First-principles data

tungsten sulfoselenide (WSeS) in P-3m1, carriers: holes by a model fitted to full electron-phonon transport (PBEsol, on bands fitted to HSE06's) => best power factor with holes, as a mean over directions, by a model fitted to full matrix elements 17 μW/(cm K²)